Calculated properties

Crystal, System, Theory, Remark, Ir 4f7/2 core-level binding energy relative to E_F (calibrated against one experimental peak) [eV], Iridium 4f7/2 core-electron binding energy shift (ΔCEBE) from the same level in the substrate [eV]
(111) surface of iridium with 25% of its fcc hollows occupied by oxygen in a 2×2 superstructure, "surface Ir atom (bonded to 9 Ir, and to Si of the adsorbate; 1.2 Å below the adsorbate-free surface's top heavy atom) beside reacted SiH3 (split into Si (on Ir and O), OH (with O from the slab, with no bond to the surface) and 2 × H (on Ir)), coverage 0.98 per nm²", PBEsol ΔSCF on r2SCAN+rVV10 geometries, "its lab check passed, but had no case like this; other products may be lower", 60.53, -0.28